Computed values

rhombohedral La3YO6 (space group #148) by HSE06 → magnetic moment 0.00 μ_B/atom
LiGeSbTe3 (space group Imm2) by r2SCAN → magnetic moment 0.00 μ_B/atom
hexagonal LaNi2Rh3 (space group #191) by r2SCAN → magnetic moment 0.00 μ_B/atom
tetragonal Ga4SnSb2Se (space group #121) by r2SCAN+rVV10 → magnetic moment 0.00 μ_B/atom